crystal & symmetry & functional & formation energy [eV per atom] \\
\hline
orthorhombic Ti₃Mo₃B₄ & Amm2, no. 38 & DFT-r2SCAN & -0.71 \\
cubic Be₂₆FeSe₂₇ & F4̄3m, no. 216 & DFT-r2SCAN & -0.91 \\